{"compound": "InLu₂Ni₂", "space_group": "Cmmm, No. 65", "system": "(100) top surface, current in that plane and perpendicular to [001], single crystal with fully diffuse surfaces, with the a axis shorter than b", "method": "r2SCAN + a Boltzmann size-effect model", "remark": "not checked against measurements; its bulk resistivity comes from a calculation that missed its lab check", "electrical resistivity at T = 295 K for a square cross-section interconnect line with 5 nm width [uOhm cm]": 75.6, "electrical resistivity at T = 295 K for a square cross-section interconnect line with 10 nm width [uOhm cm]": 55.7, "electrical resistivity at T = 295 K for a square cross-section interconnect line with 20 nm width [uOhm cm]": 45.0}